DFT results

Crystal & Symmetry & System & Theory & Remark & Result \\
\hline
YTi$_{2}$Ru$_{3}$(110) surface & P4/mmm, tetragonal & film thickness 4.4 Å & DFT (PBEsol) & doubtful & density of states within about 0.2 eV of the Fermi energy 0.994 states/eV per atom \\
Ti$_{3}$Al$_{2}$ & R$\bar{3}$m, rhombohedral & $\mathrm{Zr_{Ti}}$ center (next to 7 Al and 7 Ti), 1 of 21 replaced & r2SCAN meta-GGA & - & density of states within about 0.4 eV of the Fermi energy 0.637 states/eV per atom; spin polarization ratio near the Fermi energy -9.73 %; total magnetic moment per cell 10.14 μB; largest local spin magnetic moment μ$_{spin}$ 0.858 μB \\